Computed values

V2RhC [R3m, #160]
functional: GGA-PBEsol
direction-averaged ρλ: 10.22 10⁻¹⁶ Ω m²
product of resistivity and electron mean free path in the ab plane: 8.185 10⁻¹⁶ Ω m²
ρ_0 × λ (∥ c): 20.30 10⁻¹⁶ Ω m²
VRH Poisson's ratio: 0.316
polycrystalline longitudinal sound velocity: 7.106 km/s
aggregate shear-wave velocity V_S: 3.684 km/s

Mg4IrPtAl2 [P-6m2, #187]
functional: PET-OMat-S (machine-learned potential)
lowest zone-centre optic mode frequency (negative when imaginary): 72.81 cm⁻¹

Mo2TiTe6 [R-3, #148]
functional: HSE
remark: doubtful: a missing or small moment may come from starting with too little spin, or none
mean density of states in a window of roughly ±0.4 eV centred on E_F: 0.353 states/eV per atom

Mg5HgS2Te4 [P3m1]
functional: PET-OMat-S (machine-learned potential)
B_0: 38 GPa

Mg4CdO5 [C2/m, #12]
functional: GGA-PBEsol
remark: doubtful
hole effective mass m_h* harmonically averaged over directions: 1.954 m_e

Hf4InAl [P-6m2, #187]
functional: PET-OMat-S (machine-learned potential)
formation energy: -0.17 eV/atom

Ti2TaWC4 [P2/m, #10]
functional: optB88-vdW
formation energy: -0.71 eV/atom

barium indium oxide [P21/c, #14]
functional: GGA-PBEsol
B_0: 58 GPa

ScRhZn4 [F-43m, #216]
functional: HSE
theoretical band gap: 0.51 eV

ZrPtS4 [C2/m]
functional: r2SCAN+D3(BJ)
highest phonon frequency at q = 0 for the cell used in the calculation: 355.9 cm⁻¹

ZrSn2S5Se [P3m1, #156]
functional: HSE06+D3(BJ)
theoretical band gap: 1.08 eV

BaMgO2 [P4/nmm, #129]
functional: r2SCAN+rVV10
formation energy: -2.90 eV/atom